Computed values

crystal  system  functional  remark  ⁸⁹Y isotropic hyperfine coupling constant [MHz]  axial component b of the ⁸⁹Y hyperfine tensor (where A∥ = a + 2b) [MHz]
cubic yttrium oxide  Cl_O defect, charge -1, spin 1, about C1 symmetry, nucleus: Y with 6 O at 2.23 to 2.36 Å, 5.45 Å from the atom with the most spin  DD-PBE0 on HSE06 geometries  hardly checked against measurements for such a metal; the orbital term is left out, and may be large; the isotropic part lacks core polarization  -9.66  -1.34
aluminum nitride  Y_Al-Ga_Al associate, charge +1, spin 1/2, about C1 symmetry, nucleus: Y with 5 N at 2.14 to 2.85 Å, part of the defect, 2.2 Å from the atom with the most spin  DD-PBE0 on HSE06 geometries  the isotropic part lacks core polarization  -16.5  -13.4